DFT results

crystal; symmetry; case; functional; remark; Eb of interstitial H to the vacancy (no ZPE, Eb > 0 for attraction) [eV]; zero-point-corrected vacancy binding energy E_bind of interstitial H (ZPE from r2SCAN, positive when binding is favorable) [eV]
Ti5Si3; P63/mcm; H trapped at a vacancy of Si, H next to 3 Ti; PBEsol on rescaled r²SCAN geometries; not checked against measurements; 0.34; 0.28